Crystal & Space group & Case & Functional & Remark & Result & experiment \\
\hline
paraguanajuatite (Bi2Se3) & - & - & HSE06 & - & calculated width of the largest electronic gap close to E_F 0.828 eV; calculated highest occupied to lowest unoccupied eigenvalue gap 0.828 eV & band gap = 0.27 eV (tetradymite, 298 K) \\
Al2CaB2O7 & R32 & Al-site Sn, 1 out of 8 & PBEsol & - & net spin magnetization integrated over the cell 1 Bohr magnetons; max. atomic spin moment m_s 0.209 Bohr magnetons & - \\
orthorhombic AgCNS & - & Ag-site Co, 1 out of 8 & AM05+U & - & net spin magnetization integrated over the cell 2 Bohr magnetons; max. atomic spin moment m_s 1.939 Bohr magnetons & - \\
ZnIr4Ca2Ge3 & C222 & Ge-site Sb (5-fold site), 1 out of 9 & HSE06 & - & substitutional energy 0.64 eV & - \\
Nb4CoAg2 & Cmmm & - & PET-OMat-S (machine-learned potential) & - & enthalpy of formation 0.25 eV/atom & - \\
ZnTi3N2 & P63/mmc & - & r2SCAN & - & lattice parameter a 3.025 Å; unit-cell parameter c 17.97 Å & - \\
RhNb & Pmma & Rh-site In (site 1 of 2), 1 out of 12 & PBEsol & - & density of states within about 0.4 eV of the Fermi energy 0.838 states/eV per atom & - \\
BaLi2As2 & I4/mmm & - & WC & doubtful: it includes the strain energy of another functional's geometry & enthalpy of formation -0.87 eV/atom & - \\
Ni4TiMg3 & P4/mmm & Ni-site Cu (9-fold site), 1 out of 16 & r2SCAN+rVV10 & - & substitutional energy 0.48 eV & - \\
AlLaO3 & Imma & - & PBEsol & - & m_e* 0.63 m₀ & - \\
PdRb2I6 & Fm-3m & (111) surface plane, 19.1-Å-thick slab & rev-vdW-DF2 & doubtful & vacuum work function 5.37 eV & - \\
AlAu4Y5 & P4/mmm & (101) surface plane, 13.9-Å-thick slab & HSE06 & - & calculated VBM–CBM gap 0.00 eV & - \\